DFT results

Within r2SCAN, CdZn2Se3 [P3m1] (at 1.5 GPa) (remark: without LO-TO splitting) is found to have an ω_max(Γ) of 236 1/cm.
BaCd2AgSi [I4mm, #107] was studied in HSE06, where its mean atomic volume equals 25.2 Å³/atom.